{"formula": "Mg3ZnNi2In3", "sg": "P-62m", "xc": "MACE-MPA-0 (machine-learned potential)", "bulk modulus [GPa]": 64}
{"formula": "beta-SrBr2", "sg": "Fm-3m", "xc": "LDA", "lowest optical phonon at the zone centre (negative if imaginary) [cm⁻¹]": 117.8}
{"formula": "MgPt6Ga", "sg": "P4/mmm", "xc": "MACE-MPA-0 (machine-learned potential)", "elastic constant C44 [GPa]": 91.36, "Poisson's ratio (Hill average)": 0.346, "longitudinal speed of sound in a polycrystal [km/s]": 4.022, "transverse speed of sound in a polycrystal [km/s]": 1.953, "elastic Debye temperature [K]": 262.5}
{"formula": "ZnSiAs2 (zinc silicon diarsenide)", "sg": "R3m", "xc": "HSE06", "lowest optical phonon at the zone centre (negative if imaginary) [cm⁻¹]": 66.70}
{"formula": "Ti2AuH2", "sg": "I4/mmm", "xc": "HSE06", "formation energy [eV per atom]": -0.4}
{"formula": "In4NAs3", "sg": "P3m1", "xc": "MACE-MPA-0 (machine-learned potential)", "volume [Å³ per atom]": 26}
{"formula": "Pb5C4Ge", "sg": "I-4m2", "case": "(001) biaxial strain, ε = +0.5%", "xc": "r2SCAN", "theoretical band gap [eV]": 0.0}
{"formula": "CaMg5Sb4", "sg": "P-3m1", "xc": "HSEsol", "theoretical band gap [eV]": 0.8}
{"formula": "CuInSn", "sg": "P6_3mc", "xc": "LDA", "volume [Å³ per atom]": 21}
{"formula": "Cr3N2", "sg": "R-3m", "xc": "SCAN+rVV10", "volume [Å³ per atom]": 9}
{"formula": "CsLaLuF7", "sg": "Amm2", "xc": "HSE06", "theoretical smallest direct gap [eV]": 8.355}
{"formula": "Cd2OTe", "sg": "I-42d", "case": "(001) biaxial strain, ε = +1.5%", "xc": "r2SCAN", "lowest optical phonon at the zone centre (negative if imaginary) [cm⁻¹]": 43.31}
{"formula": "NbCu2", "sg": "P6/mmm", "xc": "HSE06", "density of states within about 0.2 eV of the Fermi level [states/eV per atom]": 0.190, "mean Fermi velocity [10⁵ m/s]": 7.052, "shear modulus (Hill average) [GPa]": 88.27, "Young's modulus (Hill average) [GPa]": 225.8, "elastic constant C11 [GPa]": 303.8, "elastic constant C12 [GPa]": 104.7}
{"formula": "Pb3SnS4", "sg": "R-3m", "case": "under 2 GPa pressure", "xc": "PBEsol", "lowest optical phonon at the zone centre (negative if imaginary) [cm⁻¹]": 43.60}
{"formula": "Y2CS", "sg": "R3m", "xc": "WC", "remark": "doubtful: the gap is so narrow that the bands may be inverted", "electron effective mass [electron masses]": 0.18}
{"formula": "LiZrNO", "sg": "P-6m2", "xc": "PBEsol", "remark": "doubtful: two programs disagree under PBEsol", "elastic constant C33 [GPa]": 470.1}
{"formula": "Co3Si", "sg": "P6_3/mmc", "case": "under uniaxial strain of +1.2% in the [0001] direction", "xc": "MS-B86bl", "theoretical band gap [eV]": 0.0, "expt.": "unstrained Co3Si (phase not stated): band gap = 0 eV (metallic, no gap)"}
{"formula": "AlGaPBi", "sg": "Cc", "xc": "TASK", "theoretical band gap [eV]": 1.5}
{"formula": "Cd2Hg2S3Se", "sg": "Pmm2", "xc": "PBEsol", "remark": "without LO-TO splitting", "highest zone-center phonon [cm⁻¹]": 272}
{"formula": "monoclinic zirconium(IV) oxide", "case": "under 10 GPa pressure", "xc": "r2SCAN", "longest distance from O to its first shell of neighbours [Å]": 2.198, "change in volume [%]": -6.355}
{"formula": "B2PN", "sg": "P-4m2", "xc": "r2SCAN", "formation energy [eV per atom]": -0.4}
{"formula": "LaAgMo2O8 (silver lanthanum double molybdate)", "sg": "I-4", "xc": "r2SCAN", "formation energy [eV per atom]": -2.4}
{"formula": "Cd5SSe4", "sg": "R3m", "xc": "GW (G0W0@r2SCAN)", "theoretical smallest direct gap [eV]": 1.449}
{"formula": "AlB2P3", "sg": "P3m1", "case": "under 8 GPa pressure", "xc": "r2SCAN", "lowest optical phonon at the zone centre (negative if imaginary) [cm⁻¹]": 113.3}
{"formula": "Ga3AlN2Sb2", "sg": "Cmm2", "xc": "PET-OMAD-S (machine-learned potential)", "lowest optical phonon at the zone centre (negative if imaginary) [cm⁻¹]": -225.9}
{"formula": "B3AlP2Sb2", "sg": "P3m1", "xc": "r2SCAN+SOC", "formation energy [eV per atom]": 0.0}
{"formula": "ZnGa2SiAs4", "sg": "I-42m", "case": "(100) biaxial strain, ε = +1%", "xc": "HSE06", "theoretical smallest direct gap [eV]": 1.512, "energy relative to the unstrained cell [meV/atom]": 1.721, "mean in-plane stress, positive in tension [GPa]": 1.220}
{"formula": "ordered Ta0.25Nb0.75VAl", "sg": "Pmm2", "case": "(001) biaxial strain, ε = -0.5%", "xc": "r2SCAN+SOC", "volume [Å³ per atom]": 15}
{"formula": "ZrNiCuSi2", "sg": "I-4m2", "case": "under uniaxial strain of -2.4% in the [100] direction", "xc": "PBEsol", "lowest optical phonon at the zone centre (negative if imaginary) [cm⁻¹]": 169.3}
{"formula": "Be2Hg2Zn3Te7", "sg": "R3m", "xc": "HSE06", "formation energy [eV per atom]": -0.4}
{"formula": "MoCo2Au2", "sg": "P-3m1", "xc": "OFR2", "volume [Å³ per atom]": 14}
{"formula": "ordered Cd0.5Zn0.5S0.75Se0.25", "sg": "R3m", "xc": "Stillinger-Weber (force field)", "remark": "without LO-TO splitting", "highest zone-center phonon [cm⁻¹]": 431}